First-principles data

ordered In0.5Ga0.5S (P-6m2, no. 187) by PBE+D3(BJ) → B0 32 GPa